Simulation summary

formula & case & functional & remark & reactant adsorption energy (negative if bound) [eV] & reaction energy from separated reactants to separated products [eV] & reaction energy ΔE at the most favourable site found (isolated reactants to isolated products) [eV] & E(adsorbed products) − E(separated reactants) [eV] & desorption energy E$_{des}$ of the volatile product [eV] \\
\hline
SiO$_2$ (amorphous, F coverage 4.1 nm⁻²) & etch step (*O)SiF3 + COF2(g) → *OCOF + SiF4(g) (COF2 breaking the last Si-O back bond; once the site has reacted with 1 HF), surface Si with pre-reaction bonds to F of 1.56, 1.57 and 1.57 Å and to O of 1.61 Å, of which the 1.61 Å one breaks, lateral cell area 1.45 nm² & r²SCAN+rVV10 & not checked against measurements; one patch of a glass that a learned potential made; one site of one small amorphous model; the surface is metastable, as it has a lower form & -0.29 & -0.28 & -0.41 & -0.70 & 0.43 \\